GFN1-xTB (tight binding) run on Ga2AlP2As (P3m1, #156) finished: GH = 30.86 GPa, isotropic Young's modulus in the Voigt–Reuss–Hill (VRH) scheme = 78.71 GPa, elastic modulus C11 = 105.8 GPa, elastic modulus C12 = 41.36 GPa, elastic modulus C13 = 29.52 GPa, elastic modulus C33 = 113.0 GPa